a free-standing (001) film of 6 cation layers cut from monoclinic (P21/c) Hf0.5Zr0.5O2, Hf and Zr in alternate planes, 2×1 cell, bare, doped with 2 N for O and 1 O vacancy per 53 Å² cell, dopants in the second cation layer at the face with the lower vacuum level before doping by r2SCAN on r2SCAN+rVV10 geometries (remark: not checked against measurements) => ΔE_sol (reactant NH3, product H2O) 3.189 eV per N, change with doping in E_vac(high) − E_vac(low), with high and low denoting the faces as ranked before doping -0.15 eV
a free-standing (111) film of 6 cation layers cut from monoclinic (P21/c) ZrO2, bare, doped with 2 N for O and 1 O vacancy per 49 Å² cell, dopants in the second cation layer by LDA on r2SCAN+rVV10 geometries (remark: not checked against measurements; includes a lasting rearrangement of the host; includes a move of the O vacancy to the surface) => ΔE_sol (reactant NH3, product H2O) 2.804 eV per N, doping-induced change in the vacuum level difference (dopant-side surface minus opposite surface) -0.62 eV
freestanding rutile-type TiO2 (P42/mnm) nanosheet with (110) faces and a thickness of 6 cation layers, 2×1, no adsorbates, 2 N_O + 1 V_O / 38 Å², dopants in cation layer 2 counted from the surface by one-shot HSE06 on r2SCAN+rVV10 orbitals and geometries (remark: not checked against measurements) => ΔE_sol (reactant NH3, product H2O) 2.652 eV per N
a free-standing (110) film of 6 cation layers cut from rutile (P42/mnm) SnO2, 2×1 cell, bare, doped with 2 N for O and 1 O vacancy per 43 Å² cell, dopants in the outermost cation layer by r2SCAN on r2SCAN+rVV10 geometries (remark: not checked against measurements) => ΔE_sol (reactant NH3, product H2O) 1.780 eV per N, doping-induced change in the vacuum level difference (dopant-side surface minus opposite surface) -0.50 eV